Crystal	Space group	Case	Functional	Result
CaAl2P2	R-3m	-	DFT-r2SCAN	net moment 0.0 μB per atom
triclinic Rh$_{2}$TeBr$_{5}$	P$\bar{1}$, #2	gap: HSE06, wavelength: 589, thickness: 500	r2SCAN+D4 with independent particles and HSE06's gap, at long wavelengths	long-wave refractive index by independent particles 2.83; long-wave birefringence by independent particles 0.118